First-principles data

Compound & Symmetry & Functional & Result & measured \\
\hline
SrN₆ & P2₁/m & PET-OMat-S (machine-learned potential) & compression modulus 37 GPa & SrN6 (Fddd): bulk modulus 26 GPa \\
La₂Ni₄CuSi₃ & P4̄m2 & PBEsol+SOC & theoretical band-gap energy 0.00 eV & - \\